yttrium scandium indium nitride (YSc2InN4) in No. 99 was studied in mBJ, where its conduction-band effective mass equals 0.42 m_0.
ordered Mo0.5W0.5Se2 in No. 164 (-1.2% uniaxial strain along [11-20]) was studied in PBE+D3(BJ) (remark: doubtful), where its conduction-band effective mass equals 0.51 m_0.
Zn3S2Se in I-4m2 (-1.5% biaxial strain in the (001) plane, other dimensions held) was studied in GLLB-SC, where its conduction-band effective mass equals 0.17 m_0.
Zn2HfGeO6 in No. 146 was studied in DFT-PBEsol, where its conduction-band effective mass equals 0.30 m_0.